Task: estimate the rMS-RPBEl result for Sr3AlGaAs4 in Cm (remark: doubtful: it includes the strain energy of another functional's geometry).
Answer: formation energy referenced to the C2/m phases of Sr3Ga2As4 and Sr3Al2As4 0.165 meV per atom